DFT results

r²SCAN run on CrLaOS₂ (space group Pnma, orthorhombic) finished: formation energy = -2.29 eV/atom
r2SCAN+U run on V₂SiO₅ (space group Fddd, orthorhombic) finished: computed least direct gap = 1.51 eV
r2SCAN0 run on MgBe2F6 (space group C2) finished: formation energy = -3.65 eV/atom
r2SCAN+D4 run on WAsOF₇ (space group P1̄, triclinic) finished: computed least direct gap = 4.20 eV